Computed values

Crystal	System	Functional	Remark	Result
hydrogenated amorphous silicon carbide (SiC:H) with 42% H (modelled as Si40C44H60)	reaction Si-Si + HCl → Si-Cl + H-Si of one molecule with one Si-Si bond, at one 2.39 Å bond picked as typical, with the attacked Si bonded to 1 H, 2 C and 1 Si, and the leaving Si to 2 C and 2 Si at angles of 95°, 115° and 130° to the bond	PBE0-D3(BJ) on r2SCAN+rVV10 geometries	the glass is a bond-switching model	calculated E_g(Γ) before the molecule arrives 4.35 eV; calculated Γ-point band gap of the supercell in the pre-reaction complex 4.38 eV; calculated Γ-point band gap of the product supercell 4.35 eV
carbon-doped oxide (SiCOH) with one CH3 per Si (amorphous Si22C22O33H66 model)	reaction Si-O + HCl → Si-Cl + H-O of one molecule with one Si-O bond, for one reaction site picked to give a low-energy product, where O joining 2 Si at 128° is displaced from Si bonded to 3 O and 1 C, breaking a 1.65 Å bond	PBE0-D3(BJ) on r2SCAN+rVV10 geometries	the glass is a bond-switching model	calculated E_g(Γ) before the molecule arrives 7.60 eV; calculated Γ-point band gap of the supercell in the pre-reaction complex 7.66 eV; calculated HOMO–LUMO gap of the transition-state cell at Γ 7.36 eV; calculated Γ-point band gap of the product supercell 7.70 eV
porous low-k organosilicate glass (SiCOH) with two methyl groups per three Si atoms (simulated as Si27C18O45H54)	reaction Si-O + H2 → Si-H + H-O of one molecule with one Si-O bond, attacked Si centre linked to 3 O and 1 C, at one 1.64 Å bond selected for a low-lying TS and product, leaving O shared by 2 Si at an angle of 128°	PBE0-D3(BJ) on r2SCAN+rVV10 geometries	the glass is a bond-switching model	calculated E_g(Γ) before the molecule arrives 7.82 eV; calculated Γ-point band gap of the supercell in the pre-reaction complex 7.84 eV; calculated HOMO–LUMO gap of the transition-state cell at Γ 6.62 eV; calculated Γ-point band gap of the product supercell 7.47 eV
phosphosilicate glass (P/Si molar ratio 0.125, simulated as Si32P4O74)	reaction Si-O + HCl → Si-Cl + H-O of one molecule with one Si-O bond, one site chosen for a low-lying TS, d(Si–O) = 1.63 Å, ∠Si–O–Si = 137°, 4 O on the attacked Si, 2 Si on the leaving O	PBE0-D3(BJ) on r2SCAN+rVV10 geometries	the glass is a bond-switching model; the highest of 2 saddles	calculated HOMO–LUMO gap of the transition-state cell at Γ 7.74 eV
non-crystalline HfO2	reaction Hf-O + NH3 → Hf-NH2 + H-O of one molecule with one Hf-O bond, single typical site: bond length 2.04 Å, Hf under attack with 6 O neighbors, departing O with 3 Hf neighbors and angles to the bond of 103° and 140°	PBE0-D3(BJ) on r2SCAN+rVV10 geometries	a learned potential made the glass	calculated E_g(Γ) before the molecule arrives 6.45 eV; calculated Γ-point band gap of the supercell in the pre-reaction complex 6.46 eV
amorphous SiBCN with 8 at.% H (Si28B24N54C8H10 model)	reaction B-C + H2O → B-OH + H-C of one molecule with one B-C bond, at one 1.64 Å bond picked for a low transition state and for a low product, with the attacked B bonded to 1 N and 2 C, and the leaving C to 2 B and 2 Si at angles of 91°, 117° and 121° to the bond	PBE0-D3(BJ) on r2SCAN+rVV10 geometries	the glass is a bond-switching model; this glass's gap and easiest reactions may be those of defects; the molecule splits at another bond first	calculated Γ-point band gap of the product supercell 3.80 eV
hydrogenated amorphous silicon carbonitride (SiCN:H) with 39% H (modelled as Si36N22C28H54)	reaction Si-N + H2O → Si-OH + H-N of one molecule with one Si-N bond, at one 1.77 Å bond picked for a low transition state, with the attacked Si bonded to 2 N and 2 C, and the leaving N to 1 H and 2 Si at angles of 116° and 118° to the bond	r2SCAN+rVV10	the glass is a bond-switching model; leaves out any barrier to the bond's final parting	calculated HOMO–LUMO gap of the transition-state cell at Γ 3.98 eV
a-Si:H with 10 at.% H (H12Si108 model)	reaction Si-Si + H2 → Si-H + H-Si of one molecule with one Si-Si bond, single site chosen for low TS energy: bond length 2.34 Å, attacked Si bound to 4 Si, leaving Si bound to 4 Si at 93°, 104° and 139° to the reacting bond	PBE0-D3(BJ) on r2SCAN+rVV10 geometries	a learned potential made the glass	calculated E_g(Γ) before the molecule arrives 2.23 eV; calculated Γ-point band gap of the supercell in the pre-reaction complex 2.22 eV; calculated Γ-point band gap of the product supercell 2.21 eV
amorphous silicon oxycarbide with 9% C and no H (modelled as Si42C10O64)	reaction Si-O + HCl → Si-Cl + H-O of one molecule with one Si-O bond, at one 1.63 Å bond picked as typical, with the attacked Si bonded to 4 O, and the leaving O to 2 Si at an angle of 134° to the bond	PBE0-D3(BJ) on r2SCAN+rVV10 geometries	the glass is a bond-switching model; the attacked bond doesn't fully break	calculated HOMO–LUMO gap of the transition-state cell at Γ 6.79 eV; calculated Γ-point band gap of the product supercell 7.22 eV
non-crystalline Ta2O5	reaction Ta-O + NH3 → Ta-NH2 + H-O of one molecule with one Ta-O bond, single typical site: bond length 2.07 Å, Ta under attack with 6 O neighbors, departing O with 3 Ta neighbors and angles to the bond of 106° and 106°	PBE0-D3(BJ) on r2SCAN+rVV10 geometries	a learned potential made the glass; the attacked bond doesn't fully break; a higher saddle may lie on the way	calculated HOMO–LUMO gap of the transition-state cell at Γ 5.54 eV
regular-density glassy SiO2 (structure created by bond switching)	reaction Si-O + H2O → Si-OH + H-O of one molecule with one Si-O bond, one bond selected for low E_product, r = 1.64 Å, θ(Si–O–Si) = 143°, nearest neighbors of attacked Si: 4 O, of leaving O: 2 Si	PBE0-D3(BJ) on r2SCAN+rVV10 geometries	the glass is a bond-switching model	calculated E_g(Γ) before the molecule arrives 8.31 eV; calculated Γ-point band gap of the supercell in the pre-reaction complex 7.70 eV; calculated HOMO–LUMO gap of the transition-state cell at Γ 8.00 eV; calculated Γ-point band gap of the product supercell 8.04 eV
B/P co-doped amorphous silica (3 B and 2 P per 14 Si, Si28B6P4O75 supercell)	reaction P-O + H2O → P-OH + H-O of one molecule with one P-O bond, one reaction site chosen for a low transition state: 1.58 Å bond, attacked P 4-fold coordinated by O, leaving O linked to 1 P and 1 Si at 131° from the bond	PBE0-D3(BJ) on r2SCAN+rVV10 geometries	the glass is a bond-switching model; the highest of 3 saddles; the H passes by way of another atom; a higher saddle may lie on the way	calculated HOMO–LUMO gap of the transition-state cell at Γ 7.26 eV
non-crystalline Ta3N5	reaction Ta-N + HF → Ta-F + H-N of one molecule with one Ta-N bond, attack on the Ta of an TaN6 unit at one 2.08 Å bond chosen for a low saddle point, leaving N shared by 3 Ta at 90° and 100° to that bond	r2SCAN+rVV10	a learned potential made the glass; the molecule falls apart with no barrier; the attacked bond doesn't fully break	calculated Γ-point band gap of the product supercell 1.69 eV
non-crystalline InGaZnO4	reaction Ga-O + H2 → Ga-H + H-O of one molecule with one Ga-O bond, breaking one 1.84 Å bond picked to give a low-energy product, where the target Ga has 4 bonds to O and the outgoing O has 2 to Ga and 1 to Zn, the breaking one meeting the others at 89° and 96°	PBE0-D3(BJ) on r2SCAN+rVV10 geometries	a learned potential made the glass; reducing the cations instead may be far more favourable	calculated Γ-point band gap of the product supercell 3.45 eV
non-crystalline Hf2Si2O5N2	reaction Hf-O + H2O → Hf-OH + H-O of one molecule with one Hf-O bond, at one 1.89 Å bond picked as typical, with the attacked Hf bonded to 3 O and 2 N, and the leaving O to 1 Si and 1 Hf at an angle of 157° to the bond	PBE0-D3(BJ) on r2SCAN+rVV10 geometries	a learned potential made the glass	calculated E_g(Γ) before the molecule arrives 4.96 eV; calculated Γ-point band gap of the supercell in the pre-reaction complex 4.97 eV
non-crystalline HfAl2O5	reaction Al-O + H2O → Al-OH + H-O of one molecule with one Al-O bond, for one 1.96 Å Al–O linkage taken as typical, its attacked Al having 6 bonds to O and its outgoing O bridging 4 Al at 92°, 102° and 166° to the linkage	PBE0-D3(BJ) on r2SCAN+rVV10 geometries	a learned potential made the glass	calculated E_g(Γ) before the molecule arrives 6.58 eV
SiO2 glass with six Si atoms per OH group (represented by Si36O75H6)	reaction Si-OH + NH3 → Si-NH2 + H2O of one molecule with one Si-OH bond, for a representative 1.61 Å bond between the Si under attack (bound to 4 O) and the leaving-group O (bound to 1 H and 1 Si, bond angle 123°)	PBE0-D3(BJ) on r2SCAN+rVV10 geometries	the glass is a bond-switching model	calculated E_g(Γ) before the molecule arrives 8.20 eV; calculated Γ-point band gap of the supercell in the pre-reaction complex 7.06 eV; calculated HOMO–LUMO gap of the transition-state cell at Γ 7.02 eV; calculated Γ-point band gap of the product supercell 6.63 eV
non-crystalline CaMgSi2O6	reaction Mg-O + H2O → Mg-OH + H-O of one molecule with one Mg-O bond, at one 1.97 Å bond picked as typical, with the attacked Mg bonded to 6 O, and the leaving O to 1 Si, 1 Mg and 1 Ca at angles of 101° and 129° to the bond	PBE0-D3(BJ) on r2SCAN+rVV10 geometries	a learned potential made the glass; the attacked bond doesn't fully break	calculated HOMO–LUMO gap of the transition-state cell at Γ 6.27 eV; calculated Γ-point band gap of the product supercell 6.14 eV
amorphous SiOCN with 11 at.% H (Si40O40N18C10H14 model)	reaction Si-N + NH3 → Si-NH2 + H-N of one molecule with one Si-N bond, for one 1.8 Å Si–N bond chosen for a low-energy transition state, attacked Si bonded to 1 O, 2 N and 1 C, leaving N bonded to 3 Si at 111° and 131° to that bond	PBE0-D3(BJ) on r2SCAN+rVV10 geometries	the glass is a bond-switching model	calculated E_g(Γ) before the molecule arrives 6.46 eV; calculated Γ-point band gap of the supercell in the pre-reaction complex 6.44 eV; calculated HOMO–LUMO gap of the transition-state cell at Γ 5.75 eV; calculated Γ-point band gap of the product supercell 6.51 eV
non-crystalline Si2N2O	reaction Si-O + HBr → Si-Br + H-O of one molecule with one Si-O bond, representative scissile bond of 1.64 Å, attacked Si center bearing 1 O and 3 N, departing O 2-fold coordinated by Si with a bond angle of 126°	PBE0-D3(BJ) on r2SCAN+rVV10 geometries	a learned potential made the glass; the highest of 2 saddles	calculated HOMO–LUMO gap of the transition-state cell at Γ 5.48 eV
amorphous AlN	reaction Al-N + HF → Al-F + H-N of one molecule with one Al-N bond, at one 2.04 Å bond picked for a low transition state, with the attacked Al bonded to 4 N, and the leaving N to 4 Al at angles of 87°, 114° and 116° to the bond	r2SCAN+rVV10	a learned potential made the glass; the molecule falls apart with no barrier	calculated Γ-point band gap of the product supercell 2.83 eV
non-crystalline Y2O3	reaction Y-O + H2O → Y-OH + H-O of one molecule with one Y-O bond, attack on the Y of an YO6 unit at one 2.32 Å bond chosen for a low saddle point, leaving O shared by 3 Y at 96° and 131° to that bond	PBE0-D3(BJ) on r2SCAN+rVV10 geometries	a learned potential made the glass; the molecule falls apart with no barrier	calculated Γ-point band gap of the product supercell 6.05 eV
non-crystalline In2O3	reaction In-O + HF → In-F + H-O of one molecule with one In-O bond, for one 2.3 Å In–O linkage taken as typical, its attacked In having 7 bonds to O and its outgoing O bridging 4 In at 99°, 107° and 121° to the linkage	PBE0-D3(BJ) on r2SCAN+rVV10 geometries	a learned potential made the glass	calculated E_g(Γ) before the molecule arrives 2.91 eV
non-crystalline HfSiO4	reaction Si-O + H2O → Si-OH + H-O of one molecule with one Si-O bond, a single typical 1.62 Å bond between the attacked Si (bound to 4 O) and the leaving O (bound to 2 Si, bond angle 140°)	r2SCAN+rVV10	a learned potential made the glass; the highest of 2 saddles	calculated HOMO–LUMO gap of the transition-state cell at Γ 4.78 eV
amorphous Zr2Al2O7	reaction Zr-O + H2O → Zr-OH + H-O of one molecule with one Zr-O bond, at one 2.28 Å bond picked as typical, with the attacked Zr bonded to 8 O, and the leaving O to 2 Al and 2 Zr at angles of 99°, 102° and 135° to the bond	PBE0-D3(BJ) on r2SCAN+rVV10 geometries	a learned potential made the glass	calculated E_g(Γ) before the molecule arrives 5.81 eV; calculated Γ-point band gap of the supercell in the pre-reaction complex 5.83 eV
non-crystalline Al2SiO5	reaction Si-O + H2O → Si-OH + H-O of one molecule with one Si-O bond, a single typical 1.6 Å bond between the attacked Si (bound to 4 O) and the leaving O (bound to 2 Si, bond angle 137°)	PBE0-D3(BJ) on r2SCAN+rVV10 geometries	a learned potential made the glass; the attacked bond doesn't fully break; a higher saddle may lie on the way	calculated HOMO–LUMO gap of the transition-state cell at Γ 6.32 eV
organosilicate glass (SiCOH) with 25% of its bridges as Si-CH2-Si (Si32C16O48H32 model)	reaction Si-C + HF → Si-F + H-C of one molecule with one Si-C bond, attack at the Si of one SiO2C2 unit, 1.86 Å bond taken as typical, leaving C attached to 2 H and 2 Si at 107°, 110° and 115° to this bond	PBE0-D3(BJ) on r2SCAN+rVV10 geometries	the glass is a bond-switching model	calculated E_g(Γ) before the molecule arrives 7.13 eV; calculated Γ-point band gap of the supercell in the pre-reaction complex 7.13 eV; calculated HOMO–LUMO gap of the transition-state cell at Γ 7.11 eV; calculated Γ-point band gap of the product supercell 7.17 eV
amorphous MgSiO3	reaction Si-O + HF → Si-F + H-O of one molecule with one Si-O bond, at one 1.62 Å bond picked for a low product, with the attacked Si bonded to 4 O, and the leaving O to 1 Si and 2 Mg at angles of 91° and 170° to the bond	PBE0-D3(BJ) on r2SCAN+rVV10 geometries	a learned potential made the glass	calculated E_g(Γ) before the molecule arrives 6.18 eV
amorphous Si44O66 (SiOₓ, x = 1.5)	reaction Si-O + H2O → Si-OH + H-O of one molecule with one Si-O bond, a single typical 1.6 Å bond between the attacked Si (bound to 4 O) and the leaving O (bound to 2 Si, bond angle 156°)	PBE0-D3(BJ) on r2SCAN+rVV10 geometries	the glass is a bond-switching model; the attacked bond doesn't fully break	calculated Γ-point band gap of the product supercell 4.61 eV
Si44N62H26 model of a-SiN:H with 20% hydrogen content	reaction Si-N + HBr → Si-Br + H-N of one molecule with one Si-N bond, at one 1.79 Å bond picked for a low product and as typical, with the attacked Si bonded to 1 H and 3 N, and the leaving N to 1 H and 2 Si at angles of 109° and 136° to the bond	PBE0-D3(BJ) on r2SCAN+rVV10 geometries	the glass is a bond-switching model; the molecule falls apart with no barrier	calculated Γ-point band gap of the product supercell 6.00 eV
non-crystalline Zn2SiO4	reaction Si-O + HF → Si-F + H-O of one molecule with one Si-O bond, one reaction site chosen for a low transition state: 1.6 Å bond, attacked Si 4-fold coordinated by O, leaving O linked to 1 Si and 1 Zn at 109° from the bond	PBE0-D3(BJ) on r2SCAN+rVV10 geometries	a learned potential made the glass	calculated E_g(Γ) before the molecule arrives 4.84 eV; calculated Γ-point band gap of the product supercell 4.91 eV
amorphous Si40O70 (SiOₓ, x = 1.75)	reaction Si-O + H2O → Si-OH + H-O of one molecule with one Si-O bond, a single typical 1.62 Å bond between the attacked Si (bound to 4 O) and the leaving O (bound to 2 Si, bond angle 125°)	PBE0-D3(BJ) on r2SCAN+rVV10 geometries	the glass is a bond-switching model	calculated E_g(Γ) before the molecule arrives 6.75 eV; calculated Γ-point band gap of the supercell in the pre-reaction complex 6.73 eV; calculated Γ-point band gap of the product supercell 6.66 eV